Calculated properties

We ran HSE06 on r²SCAN geometries on an O atom (bonded to 2 In and 2 Zn; 3.39 Å from the defect) at interstitial H (charge +1; as a hydroxyl; nearest metals In at 2.5 Å, Zn at 2.5 Å, Zn at 2.7 Å, Zn at 2.7 Å and In at 2.7 Å) in a-InGaZnO4 (cooling rate 270 K/ps) (remark: such values missed their lab check; a learned potential made the glass) and found that its quadrupole coupling C_Q of ¹⁷O is -2.40 MHz.